Calculations on the reaction SiH3Cl(g) → SiH3* + Cl* (dissociative adsorption) at two neighbouring top atoms (bare Si and bare Si) on otherwise H-covered Si(111) (1.15 nm² cell) with r²SCAN+rVV10 yield a Si-Si distance at the transition state (a bond that the reaction forms) of 3.17 Å, a Cl-Si distance at the transition state (a bond that the reaction forms) of 2.35 Å, a Si-Cl distance at the transition state (a bond that the reaction breaks) of 2.22 Å and a lower bound on the transition state's imaginary frequency of 142 cm-1.